1. the aqueous cleavage of the Ti-O bond of Ti(OH)3-OSi(OH)3 (a cluster model of a silicate of Ti) by H2O2 (keeping its O-O bond), 3 further explicit waters, etchant at 1 mol/L, a path on which the metal first binds the new group: PBE0-D3(BJ)/SMD//B3LYP-D4 (remark: this method missed its lab check; includes the metal's uptake of water; the metal may hold too few waters; forms with a further bridge, which can be much lower, were left out) ΔG of INT3 vs. separated reactants (bond intact, new ligand other than H2O on the metal, 25 °C) -37.9 kJ mol⁻¹, G_rel of the 4th TS (H transfer, 25 °C, zero at separated reactants) -1.1 kJ mol⁻¹, ΔG(I4) relative to reactants at infinite separation, bond intact, new group other than water on the metal, 25 °C -12.0 kJ mol⁻¹, Gibbs free energy of the fifth transition state (Ti–O bond cleavage) relative to the separated reactants at 25 °C 4.5 kJ mol⁻¹, G_rel of the product complex (25 °C, reference: infinitely separated reactants) -11.7 kJ mol⁻¹
2. HF2⁻-mediated Zr–O bond scission in the ZrO2 model cluster Zr(OH)3-OZr(OH)3 in water, 1 further explicit water, etchant at 1 mol/L, a path on which the metal first binds the new group: LC-ωPBE-D3(BJ)/SMD//B3LYP-D4 (remark: this method missed its lab check; includes the metal's uptake of water; the metal may hold too few waters; with so few waters the separated reactants lie too high, so the etchant seems too reactive; forms with a further bridge, which can be much lower, were left out) ΔG of INT3 vs. separated reactants (bond intact, new ligand other than H2O on the metal, 25 °C) -114.4 kJ mol⁻¹, G_rel of the product complex (25 °C, reference: infinitely separated reactants) -67.2 kJ mol⁻¹